First-principles data

protolytic elimination of CH3CHCH2 from Rh(CH2CHCH2)(CO)2 + HBr to form RhBr(CO)2 in the gas phase
functional: transition-state theory with Eckart tunneling on r²SCAN-D4//ωB97X-D3(BJ)
remark: the same calculation in ωB97M-V missed its lab check on rates
log10 of the rate constant in cm³ molecule⁻¹ s⁻¹ (100 °C, high-pressure limit): -17.5
log10 of the rate constant in cm³ molecule⁻¹ s⁻¹ (200 °C, high-pressure limit): -16.7
log10 of the rate constant in cm³ molecule⁻¹ s⁻¹ (300 °C, high-pressure limit): -16.1
log10 of the rate constant in cm³ molecule⁻¹ s⁻¹ (400 °C, high-pressure limit): -15.7

gas-phase oxidative addition Rh(hfac)(CO) + N2H4 → Rh(hfac)(NH2)2(CO), hfac: hexafluoroacetylacetonate
functional: transition-state theory with Eckart tunneling on ωB97M-V//ωB97X-D3(BJ)
remark: this method missed its lab check on rates; spin-contaminated; may be far slower at low pressure; the pair may be trapped as a complex
log10 of the rate constant in cm³ molecule⁻¹ s⁻¹ (100 °C, high-pressure limit): -20.1
log10 of the rate constant in cm³ molecule⁻¹ s⁻¹ (200 °C, high-pressure limit): -19.0
log10 of the rate constant in cm³ molecule⁻¹ s⁻¹ (300 °C, high-pressure limit): -18.2
log10 of the rate constant in cm³ molecule⁻¹ s⁻¹ (400 °C, high-pressure limit): -17.5

protolytic elimination of HBr from MoBr4 + CH3OH to form Mo(CH3O)Br3 in the gas phase
functional: transition-state theory with Eckart tunneling on PW6B95-D3(BJ)//ωB97X-D3(BJ)
remark: the same calculation in ωB97M-V missed its lab check on rates
log10 of the rate constant in cm³ molecule⁻¹ s⁻¹ (100 °C, high-pressure limit): -16.6
log10 of the rate constant in cm³ molecule⁻¹ s⁻¹ (200 °C, high-pressure limit): -16.0
log10 of the rate constant in cm³ molecule⁻¹ s⁻¹ (300 °C, high-pressure limit): -15.5
log10 of the rate constant in cm³ molecule⁻¹ s⁻¹ (400 °C, high-pressure limit): -15.2

gas-phase abstraction reaction of O atoms with AlH(CH3)2 to give AlH(CH2)(CH3) and OH
functional: transition-state theory with Eckart tunneling on PW6B95-D3(BJ)//ωB97X-D3(BJ)
remark: in ωB97M-V at 300 °C it's limited by collisions, so only an upper bound; overstated, as the saddle lies below the reactants; the pair may be trapped as a complex
log10 of the rate constant in cm³ molecule⁻¹ s⁻¹ (100 °C, high-pressure limit): -9.2
log10 of the rate constant in cm³ molecule⁻¹ s⁻¹ (200 °C, high-pressure limit): -9.2
log10 of the rate constant in cm³ molecule⁻¹ s⁻¹ (300 °C, high-pressure limit): -9.1
log10 of the rate constant in cm³ molecule⁻¹ s⁻¹ (400 °C, high-pressure limit): -9.1